First-principles data

* Ag4CoFePd6 (I4/mmm): GAM (remark: not the ground state) V/N 16 Å³ per atom
* SrHfO3 (R-3): PBEsol V/N 15 Å³ per atom
* Pb7S2Se2Te3 (C2/m): HSE06 V/N 31 Å³ per atom
* Cd3PbS4 (Cm): r2SCAN V/N 26 Å³ per atom
* In2Sc3Sn (P4/mmm): PET-MAD-S 1.6 (machine-learned potential) V/N 22 Å³ per atom
* Cu2I5Rb3 (Immm): r2SCAN+rVV10 V/N 36 Å³ per atom
* ScCuSSe (P3m1): PET-OMat-S+D3(BJ) (machine-learned potential) V/N 19 Å³ per atom
* Ge3SeS5 (R3): HSE06+D3(BJ) V/N 19 Å³ per atom
* NaPt2Te3 (R-3m): LDA V/N 26 Å³ per atom
* AlAs2Ga (Cm): PBEsol+D3(BJ) V/N 22 Å³ per atom
* InMg2SnSr (I4mm): LDA V/N 26 Å³ per atom
* Pb2SSe (C2/m): r2SCAN V/N 28 Å³ per atom